crystal & space group & case & method & remark & result \\
\hline
Ba$_2$PoMnO$_6$ & #225 & - & PBEsol & not the ground state & bulk modulus 151 GPa \\
In$_4$Ga$_3$Te$_6$Se & #2 & - & PBEsol & - & density of states within about 0.4 eV of the Fermi level 0.444 states/eV per atom; shear modulus (Hill average) 20.66 GPa; Young's modulus (Hill average) 54.71 GPa; Poisson's ratio (Hill average) 0.324; longitudinal speed of sound in a polycrystal 3.423 km/s; transverse speed of sound in a polycrystal 1.746 km/s \\
Zn$_3$CdGe$_4$N$_8$ & #1 & - & SevenNet-0 (machine-learned potential) & - & bulk modulus 156 GPa \\
In$_3$Ga$_4$AlSb$_8$ & #6 & neutral In$_\text{Ga}$ (site 4 of 4), 32-atom simulation cell, with respect to the elemental phases & HSE06 & doubtful: it includes the strain energy of another functional's geometry & defect formation energy 0.09 eV \\
AuCuSn$_3$ & #2 & - & PBEsol & - & volume 21.1 Å³/atom \\
K2CdGeSe4 & I-42m & (001) surface, 6.8 Å film & PBEsol & - & ionization energy 5.69 eV \\
gallium monoxide & #92 & (001)-oriented surface, d$_{slab}$ = 11.2 Å & r2SCAN & - & mean distance to the nearest neighbour 1.834 Å; distance between the film's outermost nuclei 10.72 Å; shortest distance between two atoms 1.774 Å \\
VCo$_7$ & #225 & Mn$_\text{V}$, 1-in-4 replacement & r2SCAN+rVV10 & doubtful & density of states within about 0.4 eV of the Fermi level 0.726 states/eV per atom; spin polarisation near the Fermi level -56.74 %; net spin moment of the cell 46.04 μB; largest spin moment on one atom 3.563 μB \\
TiNi$_3$Zn$_2$ & #164 & Ag$_\text{Zn}$ (site 1 of 3), 1-in-12 replacement & MS1 & - & density of states within about 0.4 eV of the Fermi level 0.658 states/eV per atom \\
GaAlSb2 & Pmn21 & (100) surface, 13.0 Å film & rev-vdW-DF2 & - & theoretical smallest direct gap 1.139 eV \\
Y$_4$IrSi$_7$ & #63 & distant pair & PBEsol & doubtful: the cell, or its vacuum, may be too small for this result & interaction energy of the pair (negative for attraction) 0.818 eV \\
Pt$_2$PdCu$_3$ & #123 & neutral V$_\text{Cu}$ (next to 4 Cu, 4 Pd and 4 Pt), cell size N$_{atoms}$ = 54 & GAM & - & density of states within about 0.4 eV of the Fermi level 0.947 states/eV per atom \\
Cs2ZrBr5I & I4mm & neutral I vacancy, 36-atom cell, from the pure elements & HSE06 & doubtful: it includes the strain energy of another functional's geometry & defect formation energy 2.45 eV \\
Mg$_2$Cd$_2$SeTe$_3$ & #38 & - & r2SCAN & - & density 4.678 g/cm³; mean distance to the nearest neighbour 2.714 Å; lattice constant a 4.523 Å; lattice constant b 9.062 Å; lattice constant c 12.73 Å; mean distance from Cd to its 4 nearest neighbours 2.797 Å \\
CaAu$_6$Ga$_2$ & #162 & neutral Ga$_\text{i}$, cell size N$_{atoms}$ = 27 & mTASK & - & density of states within about 0.4 eV of the Fermi level 0.287 states/eV per atom \\
Au$_3$CuGa$_2$ & #59 & (010)-oriented surface, d$_{slab}$ = 10.7 Å & AM05 & - & density of states within about 0.2 eV of the Fermi level 0.324 states/eV per atom \\